First-principles data

SrV2O4 (space group No. 63) | DFT-r2SCAN | B0 180 GPa
CdHfO3 (space group R-3) | MACE-MPA-0 (machine-learned potential) | B0 135 GPa
VMo3 (space group No. 225) | SevenNet-0 (machine-learned potential) | B0 257 GPa
In2GaSb3 (space group No. 12), C2/m order | PET-MAD-S 1.6 (machine-learned potential) | B0 52 GPa
CaMnCl4 (space group P2/m) | r²SCAN+rVV10 | B0 21 GPa
Cs3RbBr4 (space group No. 229) | PET-MAD-S 1.6 (machine-learned potential) | B0 14 GPa
AuZn2Ag (space group No. 123) | DFT-r2SCAN | B0 120 GPa
fcc cobalt | MACE-MPA-0 (machine-learned potential) | B0 206 GPa; vs measured: bulk modulus = 187 GPa (fcc)
Mn5Al6 (space group No. 71) | DFT-PBEsol | B0 127 GPa
RbLiWO4 (space group No. 173), on the lattice of RbLiCrO4 | PET-OMat-S (machine-learned potential) | B0 42 GPa
Cu5SnGe (space group No. 123) | PET-OMat-S (machine-learned potential) | B0 105 GPa
Sr6IrO (space group P-31m) | SevenNet-l3i5 (machine-learned potential) | B0 27 GPa
Mg2NaAlSe4 (space group No. 121) | DFT-r2SCAN | B0 43 GPa
WMoPt2 (space group No. 65) | DFT-r2SCAN | B0 307 GPa
Fe5Co2Ni (space group No. 160) | MEAM (force field) | B0 194 GPa
Na2MgZrSeS3 (space group P1) | PET-OMAD-S (machine-learned potential) | B0 49 GPa
Au4MnGa (space group No. 65) | DFT-r2SCAN | B0 129 GPa
In4Ga2Sb3As3 (space group No. 115) | DFT-r2SCAN | B0 52 GPa
Li2YScTe4 (space group No. 10) | SevenNet-0 (machine-learned potential) | B0 35 GPa
pyrite-type palladium diselenide | BEEF-vdW | B0 73 GPa
Fe7Ni (space group No. 47) | DFT-PBEsol | B0 185 GPa
Cs2LiInCl6 (space group Fm-3m) | PET-OMAD-S (machine-learned potential) | B0 23 GPa
Fe9Co2Ni (space group No. 123) | DFT-PBEsol | B0 210 GPa
Mn4FePtCo4 (space group No. 99) | MACE-MPA-0 (machine-learned potential) | B0 155 GPa